Calculated properties

DD-PBE0 on HSE06 geometries run on wurtzite aluminum nitride, carbon dopant on a nitrogen site neighboring a zirconium dopant on an aluminum site, charge +1, spin 1/2, about C3v symmetry, nucleus: N with 4 Al at 1.89 to 1.90 Å, 2.94 Å from the atom with the most spin, mean of 3 alike (remark: the sign means little, as η is near 1) finished: quadrupole coupling eQVzz/h of ¹⁴N = 0.18 MHz
harmonic transition-state theory on optB88-vdW//rev-vdW-DF2 run on the reaction Al(CH3)3Cl* + RuCl(CO)3* → Ru(CH3)Cl(CO)3* + Al(CH3)2Cl* on Al/Ru-terminated RuAl(110) (remark: the same calculation in rev-vdW-DF2 missed its lab check on barriers; the barrier may be far too high, as the path may not begin at the reactant's lowest pose; only an estimate, as no saddle converged) finished: log10 of the forward rate constant in s⁻¹ (200 °C, per site at unit coverages) = 2.6, log10 of the forward rate constant in s⁻¹ (300 °C, per site at unit coverages) = 4.5, log10 of the forward rate constant in s⁻¹ (400 °C, per site at unit coverages) = 5.9, log10 of the backward rate constant in s⁻¹ (300 °C, per site at unit coverages) = -2.7
RPBE run on indium(III) arsenide (F4̄3m), under [210] uniaxial tensile stress (remark: not checked against measurements) finished: engineering tensile strain at the peak stress = 27.5 %
DFT (r2SCAN) run on Nb at the Σ11 (113)[11̄0] symmetric tilt grain boundary of fcc Cu, substituted for the most compressed Cu atom, one solute atom per 0.85 nm² of grain boundary (remark: this method missed its lab check) finished: segregation energy from a substitutional site in bulk Cu (negative if bound) = -0.06 eV
ωB97M-V//r2SCAN+rVV10 run on α-cristobalite SiO2(101) with 4.9 single silanols per nm², etch step (*NH)(*O)2SiF + HF(g) + NH3(g) → (*O)2SiF2···*NH2 + NH3(g) (HF adding across the Si-N back bond, with NH3 as the proton's relay; NH in place of one of the site's O neighbours), 1.63 nm² cell (remark: r2SCAN+rVV10 missed its lab check on barriers; a higher saddle may lie on the way; the saddle covers only a later part of the step) finished: activation barrier (from the adsorbed state) = 0.55 eV, transition-state energy (relative to the separated reactants) = -0.82 eV, overall barrier (largest rise from any state to a later one, desorption included) = 0.87 eV
r2SCAN+rVV10 run on silicon (100) surface in the 2×1 reconstruction with one hydrogen atom at each end of every dimer, etch step (*Si)2(*SiH)SiH + H(g) → (*Si)2SiH2 + *SiH (H• breaking the Si-Si dimer bond; doped with P; P in place of a subsurface Si, two bonds from the site), supercell cross-section 1.18 nm² (remark: this method missed its lab check on barriers; for an etchant aimed at that atom, though a free one may go elsewhere; for very heavy doping, and the dopant's effect is uncertain by about 0.1 eV; no saddle was found; semilocal DFT tends to lower or remove radicals' barriers; the barrier from the intact adsorbed state is unknown) finished: activation barrier (from the start of the path) = 0.00 eV
LAK on r2SCAN geometries run on amorphous In-Zn mixed oxide with a molar In-to-Zn ratio of 1:3, Zn atom (bonded to 4 O; 3.37 Å from the defect) at interstitial H (charge -1; as a hydroxyl; nearest metals In at 2.6 Å, Zn at 2.7 Å, In at 2.7 Å, Zn at 2.9 Å and Zn at 2.9 Å) (remark: such values missed their lab check; a learned potential made the glass; it may ionize in a larger cell; metals trap two of the electrons, and in HSE06 such forms are almost never as stable as charge +1; includes a lasting rearrangement of the glass) finished: quadrupole coupling C_Q of ⁶⁷Zn = 44.3 MHz
rev-vdW-DF2 run on SiH₂Cl₂ adsorbate on a tetragonal WSi₂(112) slab with Si termination and a pre-existing W adlayer of 18.5 atoms nm⁻², cell cross-section 1.24 nm^2 (remark: this method missed its lab check on clean surfaces; the surface itself rearranges; an adsorbed state may be short-lived; it may split as it lands; the layer is metastable; it binds differently on the clean surface) finished: change in adsorption energy from the clean surface (positive if weaker) = -3.46 eV
hybrid DFT (HSE06) run on zinc blende cadmium telluride, germanium dopant on a cadmium site, minimum-energy configuration at every charge state (remark: not checked against measurements) finished: transition level above valence band (+1/0) = 0.72 eV, pressure coefficient of the transition level's height above the valence band (+1/0) = 23 meV/GPa, pressure coefficient of the transition level's depth below the conduction band (+1/0) = 63 meV/GPa; vs observed: CdTe (F-43m): defect level below the conduction band 0.95 eV (for Ge, deep donor, Cd site)
DFT (r2SCAN) run on Pca2₁ Hf₀.₇₅Zr₀.₂₅O₂ with 6.25% Si on the cation sites, σ = 0, single SQS configuration, Hf₂₃Zr₇Si₂O₆₄ (remark: not checked against measurements) finished: lattice constant a = 5.309 Å, lattice constant b = 5.006 Å, lattice constant c = 5.043 Å
PBEsol on r2SCAN geometries run on titanium diboride (P6/mmm), vacancy-mediated migration of vanadium, Ti sublattice, paired with V_Ti, rich limits at the elemental references or the onset of spontaneous vacancy formation, other compounds not considered (remark: the same calculation in r2SCAN missed its lab check; may not be converged with the cell's size; diffusion in real samples may be far faster) finished: activation energy of diffusion with equilibrium vacancies (Ti-rich) = 11.72 eV, activation energy of diffusion with equilibrium vacancies (B-rich) = 8.33 eV
DFT-PBEsol run on bare Ge(100), with buckled dimers (p(2×2)), band of the Ge-N stretch of N bonded to two C and Ge (one mode per cell) at the reacting site after the step Hf(NMe2)4 → Hf(NMe2)3* + NMe2*, 1.3 nm² cell (remark: another conformer than in r2SCAN+rVV10; the product may have lower forms) finished: harmonic wavenumber = 527 cm-1